Simulation summary

PBE predicts that a neutral O vacancy (site 6 of 10) in In₄AsPO₁₀ in P1 (supercell of 32 atoms) has a mean radial displacement of the defect's first coordination shell (positive outward) of -0.126 angstrom and a maximum host-atom displacement Δr_max of 0.478 angstrom. PBEsol gives a neutral Pd-on-Se antisite in PdSe2 in Pa-3 (24-atom cell) a mean radial displacement of the defect's first coordination shell (positive outward) of 0.033 angstrom and a maximum host-atom displacement Δr_max of 0.229 angstrom. PBEsol predicts that a neutral Ta vacancy (site 2 of 2) in LiAgTa₂O₆ in R3 (supercell of 40 atoms) has a mean radial displacement of the defect's first coordination shell (positive outward) of 0.131 angstrom and a maximum host-atom displacement Δr_max of 1.174 angstrom. LDA gives a neutral Ca vacancy in CaHfNi₂C₂ in P4̄m2 (supercell of 24 atoms) a mean radial displacement of the defect's first coordination shell (positive outward) of 0.003 angstrom and a maximum host-atom displacement Δr_max of 0.100 angstrom. PBE gives a neutral As vacancy (site 7 of 7) in In₂Ga₅As₇ in P1 (supercell of 28 atoms) a mean radial displacement of the defect's first coordination shell (positive outward) of -0.019 angstrom and a maximum host-atom displacement Δr_max of 0.539 angstrom. PBE gives a neutral Be vacancy in BeSO4 in I-4 (30-atom cell) a mean radial displacement of the defect's first coordination shell (positive outward) of 0.051 angstrom and a maximum host-atom displacement Δr_max of 0.327 angstrom. PBE+D3(BJ) predicts that a neutral Mo vacancy in WMoS₂Se₂ in P6̄m2 (supercell of 24 atoms) has a mean radial displacement of the defect's first coordination shell (positive outward) of 0.016 angstrom and a maximum host-atom displacement Δr_max of 0.046 angstrom. r2SCAN predicts that a neutral Cd vacancy (site 4 of 6) in Cd₃SSe₂ in Cm (supercell of 36 atoms) has a mean radial displacement of the defect's first coordination shell (positive outward) of -0.142 angstrom and a maximum host-atom displacement Δr_max of 0.229 angstrom. PBEsol predicts that a neutral Si vacancy (4-fold site) in LaIrSi₃ in I4mm (supercell of 25 atoms) has a mean radial displacement of the defect's first coordination shell (positive outward) of 0.030 angstrom and a maximum host-atom displacement Δr_max of 0.067 angstrom. PBEsol gives a neutral Cl vacancy (3-fold site) in Cs₂NaCl₃ in P3̄m1 (supercell of 24 atoms) a mean radial displacement of the defect's first coordination shell (positive outward) of 0.115 angstrom and a maximum host-atom displacement Δr_max of 0.117 angstrom. PBE+D3(BJ) predicts that a neutral Te vacancy in WMoSe₃Te in P3m1 (supercell of 24 atoms) has a mean radial displacement of the defect's first coordination shell (positive outward) of -0.076 angstrom and a maximum host-atom displacement Δr_max of 0.100 angstrom. PBE+D3(BJ) predicts that a neutral Pt vacancy (site 3 of 3) in TaPt₃SSe₇ in P3m1 (supercell of 36 atoms) has a mean radial displacement of the defect's first coordination shell (positive outward) of -0.008 angstrom and a maximum host-atom displacement Δr_max of 0.139 angstrom. PBE+D3(BJ) gives a neutral Se vacancy (site 1 of 7) in Hf3TaSe7Te in P3m1 (36-atom cell) a mean radial displacement of the defect's first coordination shell (positive outward) of 0.274 angstrom and a maximum host-atom displacement Δr_max of 0.294 angstrom. PBEsol gives a neutral O vacancy (next to 1 Ge and 2 Sn) in HfSn2GeO8 in Immm (24-atom cell) a mean radial displacement of the defect's first coordination shell (positive outward) of -0.020 angstrom and a maximum host-atom displacement Δr_max of 0.193 angstrom. LDA predicts that a neutral As vacancy in wurtzite gallium monoarsenide (supercell of 36 atoms) has a mean radial displacement of the defect's first coordination shell (positive outward) of -0.264 angstrom and a maximum host-atom displacement Δr_max of 0.591 angstrom. PBEsol predicts that a neutral As-on-Ga antisite in CuAu-ordered GaP₀.₅As₀.₅ in P4̄m2 (supercell of 32 atoms) has a mean radial displacement of the defect's first coordination shell (positive outward) of 0.131 angstrom and a maximum host-atom displacement Δr_max of 0.194 angstrom. PBEsol gives a neutral Bi vacancy (site 2 of 2) in CoBi₂SnO₆ in R3 (supercell of 30 atoms) a mean radial displacement of the defect's first coordination shell (positive outward) of 0.246 angstrom and a maximum host-atom displacement Δr_max of 0.746 angstrom. PBEsol predicts that a neutral Zr vacancy in ZrTa₂C₃ in P3̄m1 (supercell of 24 atoms) has a mean radial displacement of the defect's first coordination shell (positive outward) of 0.048 angstrom and a maximum host-atom displacement Δr_max of 0.075 angstrom. PBE predicts that a neutral Co-on-Cu antisite in Li₄CuCoO₄ in P2/m (supercell of 40 atoms) has a mean radial displacement of the defect's first coordination shell (positive outward) of -0.092 angstrom and a maximum host-atom displacement Δr_max of 0.092 angstrom. PBEsol predicts that a neutral Ti-on-Al antisite (next to 4 Al, 4 Co and 4 Ta) in TiTaCo3Al3 in P-4m2 (32-atom cell) has a mean radial displacement of the defect's first coordination shell (positive outward) of 0.028 angstrom and a maximum host-atom displacement Δr_max of 0.084 angstrom. PBE gives a neutral Al vacancy in alpha-sodium aluminum dioxide (supercell of 52 atoms) a mean radial displacement of the defect's first coordination shell (positive outward) of 0.168 angstrom and a maximum host-atom displacement Δr_max of 0.182 angstrom. r2SCAN predicts that a neutral N vacancy in Nb3CN2 in P-6m2 (24-atom cell) has a mean radial displacement of the defect's first coordination shell (positive outward) of 0.027 angstrom and a maximum host-atom displacement Δr_max of 0.028 angstrom. PBEsol gives a neutral O vacancy (next to 2 Ga and 2 In) in InGaO₃ in R32 (supercell of 40 atoms) a mean radial displacement of the defect's first coordination shell (positive outward) of -0.084 angstrom and a maximum host-atom displacement Δr_max of 0.336 angstrom. r2SCAN gives a neutral P-on-Sn antisite in ZnSnAsP in Cc (32-atom cell) a mean radial displacement of the defect's first coordination shell (positive outward) of -0.179 angstrom and a maximum host-atom displacement Δr_max of 0.246 angstrom. PBE gives a neutral Pd-on-As antisite (5-fold site) in SrPd₂As₂ in P4/nmm (supercell of 30 atoms) a mean radial displacement of the defect's first coordination shell (positive outward) of 0.249 angstrom and a maximum host-atom displacement Δr_max of 0.323 angstrom. r2SCAN gives a neutral O vacancy (site 4 of 4) in MgZn₂O₃ in Pmm2 (supercell of 24 atoms) a mean radial displacement of the defect's first coordination shell (positive outward) of -0.087 angstrom and a maximum host-atom displacement Δr_max of 0.213 angstrom. r2SCAN gives a neutral Sr vacancy in SrAlSi in P6̄m2 (supercell of 24 atoms) a mean radial displacement of the defect's first coordination shell (positive outward) of 0.016 angstrom and a maximum host-atom displacement Δr_max of 0.058 angstrom. PBEsol gives a neutral Bi-on-Te antisite in ScBiO₂Te in Fmm2 (-2% biaxial strain in the (110) plane of the ordered structure, 25-atom supercell) a mean radial displacement of the defect's first coordination shell (positive outward) of -0.006 angstrom and a maximum host-atom displacement Δr_max of 0.038 angstrom. r2SCAN gives a neutral Al-on-Ga antisite (4-fold site) in GaAlNAs in P3m1 (supercell of 32 atoms) a mean radial displacement of the defect's first coordination shell (positive outward) of -0.069 angstrom and a maximum host-atom displacement Δr_max of 0.078 angstrom. PBEsol gives a neutral Ti vacancy (next to 4 C and 2 N) in Ti₃CN₂ in I4/mmm (supercell of 30 atoms) a mean radial displacement of the defect's first coordination shell (positive outward) of 0.040 angstrom and a maximum host-atom displacement Δr_max of 0.089 angstrom. PBEsol predicts that a neutral Al vacancy in Ga2AlInO6 in R3 (40-atom cell) has a mean radial displacement of the defect's first coordination shell (positive outward) of 0.191 angstrom and a maximum host-atom displacement Δr_max of 0.234 angstrom. PBEsol gives a neutral In-on-Ga antisite in ordered In₀.₇₅Ga₀.₂₅N in P3m1 (supercell of 32 atoms) a mean radial displacement of the defect's first coordination shell (positive outward) of 0.136 angstrom and a maximum host-atom displacement Δr_max of 0.152 angstrom.